r2SCAN's bands and phonons, by Fröhlich's formula run on ZnNiF6 [R-3] finished: Fröhlich coupling α of the more strongly coupled carrier, with r2SCAN's phonons = 4.7